DFT results

When an O atom (bonded to 2 Ga at 1.93 to 1.99 Å and 2 Zn at 2.11 Å; 3.9 Å from the defect's centre; 3.9 Å into the amorphous InGaZnO4 from the interface) at N on O's site with added H (charge 0; 0.6 Å into the amorphous InGaZnO4 from the interface) in a stack of amorphous InGaZnO4 with an amorphous SiO2 overlayer (model #2) is calculated with r2SCAN ΔSCF on HSE06 geometries (remark: atoms' shifts narrowly missed their lab check; one small model of the interface), the O 1s core-level shift relative to the same atom in the defect-free structure is -0.02 eV.